Computed values

Crystal & Space group & System & Theory & Result \\
\hline
Ag2InSn & P-6m2 & +1.5% uniaxial strain along [0001] & PBEsol & density of states within about 0.2 eV of the Fermi level 0.397 states/eV per atom \\
CeTi$_{2}$Sn$_{2}$Sb & P4mm & - & PBE & density of states within about 0.2 eV of the Fermi level 2.317 states/eV per atom; spin polarisation near the Fermi level 52.84 %; largest spin moment on one atom 0.735 μB \\
AuSn2 & Fm-3m & on the lattice of IrSn2 & PBE & density of states within about 0.2 eV of the Fermi level 0.508 states/eV per atom; elastic constant C11 174.8 GPa; elastic constant C12 125.8 GPa; elastic constant C44 -10.71 GPa \\
Ge2InGaTe5 & P3m1 & - & rev-vdW-DF2 & density of states within about 0.2 eV of the Fermi level 0.339 states/eV per atom \\